Q: What does r2SCAN with HSE06 band edges give for Ti at the C position (Ti_C) in 4H-silicon carbide in P6₃mc, hexagonal (Wyckoff position 2b, coordinated by 4 Si at an average distance of 1.88 Å, chemical potentials referenced to the elemental phases (Δμi = 0)) (remark: not converged with the cell's size; not checked against measurements)?
A: The formation energy (EF = Eg/2) is 6.68 eV and the q minimizing the formation energy E_f(q) at EF = Eg/2 above the VBM is 2 e.

Q: What does LC-ωPBE-D3(BJ)/SMD//B3LYP-D4 give for the aqueous cleavage of the Si-Ge bond of SiHF2-GeH3 (a cluster model of SiGe) by HF (3 further explicit waters, etchant at 1 mol/L, associative path) (remark: this method missed its lab check; in ωB97M-V/SMD it lies below a neighboring minimum, so is no barrier from that side)?
A: The Gibbs free energy of the first transition state (Si-F bond formation and H transfer) relative to the separated reactants at 25 °C is 27.1 kJ/mol.

Task: estimate the PBE0-D3(BJ) result for the gas-phase reaction Li(OMe) → Li + OMe (remark: not checked against measurements).
Answer: ΔH_diss(298 K) of the bond 345.4 kJ/mol and entropy of reaction at 298 K and 1 bar 120 J/(mol K)

Task: estimate the HSE result for F_O in amorphous In-Ga oxide (In:Ga = 3:1) (in place of an O atom that was bonded to two Ga (1.89, 1.98 Å) and two In (2.15, 2.45 Å)) (remark: a learned potential made the glass; not checked against measurements; one site in one model).
Answer: (+/-) thermodynamic transition level below the conduction band edge -1.59 eV

Q: What does r²SCAN give for an O atom (neighbours Ga at 1.84 Å (which has 4 O), Ga at 1.88 Å (3 O), Zn at 2.03 Å (4 O), Zn at 2.37 Å (5 O); 2.85 Å from the defect) at an O vacancy (charge +1; the missing O was bonded to 1 In, 1 Ga and 2 Zn; nearest metals Ga at 1.6 Å, Zn at 1.8 Å, In at 2.6 Å, Zn at 2.8 Å and Ga at 3.4 Å) in amorphous In-Ga-Zn oxide (In:Ga:Zn = 1:3:2) (remark: not checked against measurements; a learned potential made the glass; this form is never the stable one in HSE06)?
A: The ¹⁷O isotropic hyperfine coupling constant is -53.1 MHz, the ¹⁷O hyperfine principal value (smallest in magnitude) is -41.9 MHz, the intermediate-magnitude principal value of the ¹⁷O hyperfine tensor is -42.3 MHz and the largest-magnitude principal value of the ¹⁷O hyperfine tensor is -75.2 MHz.

Task: estimate the r2SCAN ΔSCF on r2SCAN+rVV10 geometries result for an N atom (bonded to 2 C and Zr; one of 2 alike) of intact adsorbed Zr(NMe2)4 on amorphous HfO2 with 6.7 OH per nm² (coverage 0.84 per nm²) (remark: its lab check passed, but had no case like this; one small patch, and a learned potential made the glass; at best metastable, as a reacted form is lower; a bond of the surface opens).
Answer: N 1s core ionization energy (relative to the vacuum level of the surface with no adsorbate, calibrated using one experimental peak) 402.15 eV

Q: What does LAK on r2SCAN geometries give for an In atom (bonded to 5 O at 2.10 to 2.14 Å) in low-density amorphous InGaZnO₄ (5.24 g/cm³) (pristine, quenched model 7) (remark: such values missed their lab check, which had only other elements; a learned potential made the glass)?
A: The ¹¹⁵In NMR quadrupolar coupling parameter C_Q is 174 MHz.

Task: estimate the DFT-LDA result for polar orthorhombic (Pca21) HfO2 with Sr on 3.12% of the cation sites and compensating vacancies on 1.56% of the O sites (stress-free, one quasi-random Hf31SrO63 cell) (remark: not checked against measurements).
Answer: one third of the trace of the optical dielectric tensor 5.10